First-principles data

Q: What does rev-vdW-DF2//r2SCAN+rVV10 give for the reaction O-SiMe2(NMe2)* + N2O → O-SiMe(NMe2)(OMe)* + N2 (oxidant's insertion; following O-H* + SiMe2(NMe2)2 → O-SiMe2(NMe2)* + HNMe2; the grafted Si is bonded to one O of the surface) on α-cristobalite SiO2(101) with 4.9 single silanols per nm² (1.63 nm² cell) (remark: not checked against measurements)?
A: The adsorption energy before reaction (negative if bound) is -0.24 eV, the reaction energy (from the separated reactants to the separated products) is -2.73 eV, the reaction energy (from the separated reactants to the separated products, at the best site found) is -2.84 eV, the reaction energy (from the separated reactants to the adsorbed products, before desorption) is -2.88 eV and the desorption energy of the gaseous product is 0.15 eV.

Q: What does r2SCAN on HSE06 geometries give for N on O's site in HfSiO4 [I41/amd] (charge +3, spin 1, about C1 symmetry, nucleus: O with 1 N at 1.29 Å, 1 Si at 1.77 Å and 1 Hf at 2.68 Å, 1.29 Å from the atom with the most spin) (remark: this charge is never the stable one; a lower, rearranged state exists)?
A: The quadrupole coupling eQVzz/h of ¹⁷O is -9.78 MHz and the net spin on the atom (in its Voronoi cell) is 0.301 electrons.

Q: What does PBEsol on HSE06 geometries give for C on Al's site next to interstitial H in α-Al2O3 [R-3c] (charge -1, spin 1/2, about C1 symmetry, nucleus: H with 1 C at 1.05 Å, part of the defect, 1.05 Å from the atom with the most spin) (remark: this charge is never the stable one)?
A: The isotropic ¹H hyperfine coupling a is -12.5 MHz, the axial ¹H hyperfine coupling b (A∥ = a + 2b) is 19.4 MHz and the net spin on the atom (in its Voronoi cell) is 0.028 electrons.

Task: estimate the r2SCAN+rVV10 result for the etch step (*Si)3SiF + HF(g) + NH3(g) → (*Si)2SiF2 + *SiH + NH3(g) (HF breaking the Si-Si back bond, with NH3 as the proton's relay) on Si(111), with one H on each top Si atom (1.15 nm² cell) (remark: not checked against measurements).
Answer: co-adsorption energy of both molecules before reaction (negative if bound) -0.96 eV, reaction energy (from the separated reactants to the separated products) -0.65 eV, reaction energy (from the separated reactants to the adsorbed products, before desorption) -0.94 eV and desorption energy of the gaseous product 0.29 eV